According to DD-PBE0 on HSE06 geometries, the Mg-B pair (Mg_Si–B_Si) in 4H-silicon carbide (4H, charge state +1, S = 1, kk configuration on the Si sublattice, approx. C1 symmetry) has a combined contribution of all boron atoms to the net spin magnetisation of 0.00 electrons, a combined contribution of all carbon atoms to the net spin magnetisation of 1.82 electrons, a combined contribution of all magnesium atoms to the net spin magnetisation of 0.09 electrons and a combined contribution of all silicon atoms to the net spin magnetisation of 0.09 electrons.
According to HSE, the Y-Sr pair (Y_Hf–Sr_Hf) in o-hafnium dioxide [Pca2_1, no. 29] (charge 0, spin 1/2, about C1 symmetry, nucleus: O with 2 Hf at 2.06 Å, 1 Y at 2.25 Å and 1 Sr at 2.86 Å, 2.61 Å from the atom with the most spin) (remark: a lower, rearranged state exists; the electron may be partly the host's own) has a ¹⁷O A-tensor eigenvalue of smallest magnitude of -2.05 MHz, an intermediate-magnitude principal value of the ¹⁷O hyperfine tensor of -2.30 MHz, a ¹⁷O A-tensor eigenvalue of largest magnitude of -31.8 MHz and a core contribution to the ¹⁷O Fermi contact term of 8.24 MHz.
At the rev-vdW-DF2 on r2SCAN+rVV10 geometries level, the reaction In-O + CH3OH → In-OCH3 + H-O of one molecule with one In-O bond in amorphous In2O3 (lowest found in a search over such bonds) (remark: the same calculation in r2SCAN+rVV10 missed its lab check on reaction energies; a learned potential made the glass; the search is unsure in glasses with a metal; the attacked bond doesn't fully break) shows a ΔrE relative to the infinitely separated molecule and glass, negative if exoergic of 1.12 eV.
According to r²SCAN, interstitial Be in tantalum diboride (TaB2) [P6/mmm, no. 191] (remark: not checked against measurements; the ideal crystal is unstable in this method; it pushes an atom of B off its site) has a Be defect formation energy (reference: elemental bulk Be) of 4.78 eV.